Simulation summary

r²SCAN+rVV10 run on ThTaGe2 in Pnma finished: theoretical bandgap energy = 0.00 eV
HSE run on KF (potassium fluoride) in Fm-3m finished: theoretical bandgap energy = 8.40 eV [experiment: band gap = 10.7 eV (rocksalt)]
HSEsol run on Ca2Bi2O5 in P21/m finished: theoretical bandgap energy = 3.00 eV
HSE run on chalcopyrite lithium indium telluride finished: theoretical bandgap energy = 2.29 eV [experiment: band gap = 1.5 eV (tetragonal, direct)]
HSE run on CsCu2Se3 in Cmcm finished: theoretical bandgap energy = 0.00 eV
HSE run on AgBi3Ge6O18 in P1 finished: theoretical bandgap energy = 2.13 eV
G0W0 with spin-orbit coupling run on Zn8P8TeSe8S15 in P1 finished: theoretical bandgap energy = 2.80 eV
PBE0 run on Zr8TaSi7O32 in I-4 finished: theoretical bandgap energy = 2.03 eV